Simulation summary

- rhombohedral Y2BiSb (#166): r²SCAN bulk modulus 61 GPa
- (1 0 1)-oriented tetragonal NiGaSn surface (#129), spin-restricted: r²SCAN surface energy 0.8 J/m2
- pyrochlore La2Ir2O7: r²SCAN density 8.90 g/cm³, energy above competing phases 22 meV/atom, cohesive energy 6.02 eV/atom, states at Fermi level 0.38 per eV per atom
- SrSnO2 (Pmmn): HSE theoretical least direct gap 1.89 eV
- TlY3F10 (Fm-3m): r²SCAN theoretical least direct gap 6.54 eV
- cubic Mg4Rh7P6 (#229): r²SCAN net moment 0.0 μB/atom
- hexagonal Lu2OsAl3 (#194): r²SCAN net moment 0.0 μB/atom
- tetragonal Rh7AsP3 (#139): GGA-PBEsol shear modulus 65 GPa, Young's modulus 174 GPa
- PbGe53 (F-43m), (110) surface: r²SCAN surface energy 1.1 J/m2
- (2 2 1)-oriented tetragonal Ta5PtZn2 surface (#115): r²SCAN surface energy 2.4 J/m2
- tetragonal SrAl2ThO6 (#139): r²SCAN net moment 0.0 μB/atom
- RbCuSi2 (Fd-3m): r²SCAN density 3.58 g/cm³, energy above competing phases 73 meV/atom, cohesive energy 3.52 eV/atom, states at Fermi level 0.06 per eV per atom